Simulation summary

We ran CCSD(T)//ωB97X-D3(BJ) on the exchange reaction RhF6(g) + SiCl4(g) → RhClF5(g) + SiCl3F(g) (remark: not checked against measurements) and found that its reaction enthalpy at 298 K is -99.3 kJ/mol.

When the band of the O-H stretch of weakly hydrogen-bonded OH bonded to Si (one mode per cell) at the reacting site after the step O-H* + HfCl4 → O-HfCl3* + HCl on (101)-oriented α-cristobalite SiO2 with 2.4 O–TMS and 2.4 OH surface groups per 100 Å² (computational cell 1.6 nm² in area) is calculated with r²SCAN+rVV10 (remark: one of several forms of this termination; the product may have lower forms), the mean length of the stretching bonds is 0.962 Å, the Cartesian force constant between the bond's two atoms (along the bond) is 49.6 eV/Å² and the hydrogen-bond length from H to Cl is 2.80 Å.